Computed values

We ran DD-PBE0 on HSE06 geometries on sulfur on the nitrogen site complexed with manganese on the gallium site in alpha-gallium nitride (charge +1, spin 2, about Cs symmetry, nucleus: Ga with 4 N at 1.94 to 1.96 Å, 3.29 Å from the atom with the most spin, mean of 2 alike) (remark: the isotropic part lacks core polarization) and found that its isotropic ⁶⁹Ga hyperfine coupling a is 18.5 MHz and its axial ⁶⁹Ga hyperfine coupling b (A∥ = a + 2b) is 1.02 MHz.